compound  space group  system  method  remark  result
monoclinic HfO2  P21/c  As on Hf's site, net spin 1 μB at charge 0 and 0 μB at charge -1  HSE06 hybrid DFT  one charge is never the lowest (negative U); the host also self-traps holes; such barriers missed their lab check, and real ones can be far lower  E_b (Marcus), hole capture, q = -1 0.14 eV
diamond cubic Si  Fd-3m  Sb on Si's site next to Se on Si's site, net spin 0 μB at charge +1 and 1 μB at charge 0  r2SCAN meta-GGA  it has rearranged away from the named sites; depends on the cell's size; such barriers missed their lab check, and real ones can be far lower  Marcus activation energy for electron capture by the defect in charge state +1 0.02 eV
alpha-quartz SiO2  P3221, trigonal  B substitutional on Si (BSi), N↑ − N↓ equivalent to 2 μB at q = +1 and 1 μB at q = 0, higher-lying local minimum at q = +1  DD-r²SCAN  the same atoms are lower as another defect; the carrier changes its orbital on the way; such barriers missed their lab check, and real ones can be far lower  E_b (Marcus), hole capture, q = 0 0.01 eV
Ge  -  substitutional Ag atom (AgGe), net spin moment: 2 μB for charge -1, 1 μB for charge -2  HISS  the spin is unsure; other motions may carry the capture; such barriers missed their lab check, and real ones can be far lower  E_b (Marcus), hole capture, q = -2 0.81 eV
β-Si3N4  P63/m  Au on Si's site, net spin 0 μB at charge -1 and 1 μB at charge -2, in a metastable form at charge -2  HSE06 hybrid DFT  the spin is unsure; such barriers missed their lab check, and real ones can be far lower  E_b (Marcus), hole capture, q = -2 1.34 eV
monoclinic ZrO2  P21/c  Te on O's site, on the O site with 4 Zr neighbours at a mean 2.21 Å, net spin 1 μB at charge +3 and 0 μB at charge +2, in a metastable form at charge +2  HSE06 hybrid DFT  it has rearranged away from the named sites; one charge is never the lowest (negative U); such barriers missed their lab check, and real ones can be far lower  Marcus activation energy for electron capture by the defect in charge state +3 0.53 eV
GaN  -  Si substitutional on Ga paired with a vacancy on the N sublattice (SiGa–VN), N↑ − N↓ equivalent to 1 μB at q = +3 and 0 μB at q = +2, higher-lying local minimum at q = +2  HSE06 hybrid DFT  one charge is never the lowest (negative U); the pair isn't bound at some charges; such barriers missed their lab check, and real ones can be far lower  Marcus activation energy for electron capture by the defect in charge state +3 0.89 eV; E_b,p (classical, CC diagram, q = +2 before capture) 0.07 eV; E_b (Marcus), hole capture, q = +2 0.07 eV
4H-SiC  -  Au substitutional on Si (AuSi), at the h site of Si, total magnetic moment 3 μ_B for q = 0 and 2 μ_B for q = -1  HISS  such barriers missed their lab check, and real ones can be far lower  Marcus activation energy for electron capture by the defect in charge state 0 2.12 eV; E_b,p (classical, CC diagram, q = -1 before capture) 2.32 eV; E_b (Marcus), hole capture, q = -1 2.10 eV